TiW2NbSe8 (space group P-6m2, #187) by rVV10 -> elastic stiffness c33 56.26 GPa, elastic stiffness c44 9.50 GPa, isotropic Poisson ratio (VRH) 0.275
ZnInAsTe (space group R3m) by DFT-PBEsol -> elastic stiffness c33 96.51 GPa, elastic stiffness c44 20.59 GPa, isotropic Poisson ratio (VRH) 0.297, longitudinal wave speed c_L in a polycrystal 3.881 km s⁻¹, aggregate shear-wave velocity V_S 2.086 km s⁻¹, Θ_D (elastic) 228.0 K
La2Au2Ga (space group P4/mbm, #127) by DFT-PBEsol -> elastic stiffness c33 109.1 GPa, elastic stiffness c44 33.11 GPa, isotropic Poisson ratio (VRH) 0.363, longitudinal wave speed c_L in a polycrystal 3.271 km s⁻¹, aggregate shear-wave velocity V_S 1.516 km s⁻¹, Θ_D (elastic) 174.4 K
Y3Pt2Ni (space group P4/mmm, #123) by HISS -> elastic stiffness c33 184.7 GPa, elastic stiffness c44 35.80 GPa, isotropic Poisson ratio (VRH) 0.318